formula & space group & theory & result \\
\hline
FeSi-type RuSi & P213 & Boltzmann transport at a constant relaxation time (r2SCAN's bands fitted to HSE06's, with spin-orbit coupling) & complexity factor with 10²¹ holes per cm³ at 600 K 2.7 \\
La2MnTiO6 & P21/c & r²SCAN & calculated band gap 1.46 eV \\